Simulation summary

With PBEsol, we obtain for Ti4N3 (I4/mmm) (P = 10 GPa) a volume of 10.2 Å³ per atom. With HSE06, we obtain for HfZr2SiC4 (P3m1) (P = 5 GPa) a volume of 14.3 Å³ per atom. With PBEsol, we obtain for Ga3In3As4Sb2 (P3m1) a volume of 27.5 Å³ per atom. Calculations on LiBaCoH6 (F-43m) with WC yield a volume of 11.2 Å³ per atom.